DFT results

amorphous InGaZnO4 (cooled at 3 K/ps), O atom (bonded to 1 In and 2 Ga; 2.83 Å from the defect) at interstitial H (charge -1; as H on metal; nearest metals Zn at 1.5 Å, Ga at 2.5 Å, Ga at 2.7 Å, In at 2.9 Å and Ga at 3.0 Å) by HSE06 on r2SCAN geometries (remark: such values missed their lab check; a learned potential made the glass; usually not the lowest form at this charge; includes a lasting rearrangement of the glass) -> nuclear quadrupole coupling constant C_Q of ¹⁷O 6.37 MHz